Computed values

Within r2SCAN, ordered FeCoSi0.25Ge0.75 in Pm is found to have a Si–neighbour distance averaged over the 10 closest atoms of 2.492 Å and a Ge–neighbour distance averaged over the 10 closest atoms of 2.514 Å. Within r2SCAN, PtPdV6SiGe3 in Pm is found to have a Si–neighbour distance averaged over the 10 closest atoms of 2.613 Å and a Ge–neighbour distance averaged over the 10 closest atoms of 2.635 Å. TaNb2Si2Ge4 in P1 was studied in r2SCAN, where its Si–neighbour distance averaged over the 10 closest atoms equals 2.753 Å. W3Si5Ge in C2 was studied in r2SCAN, where its Si–neighbour distance averaged over the 10 closest atoms equals 2.630 Å and its Ge–neighbour distance averaged over the 10 closest atoms equals 2.644 Å. Within r2SCAN, Ni2Pt2Al5Si3 in Fmm2 is found to have a Si–neighbour distance averaged over the 10 closest atoms of 2.683 Å.